Calculated properties

HSE06 hybrid DFT run on Ga3AlP4 (#215), C dopant on a P site (C_P), an ordered alloy finished: nearest-neighbor C-Al distance (charge state -1) = 2.00 Å, displacement of C from the lattice site in charge state -1 = 0.03 Å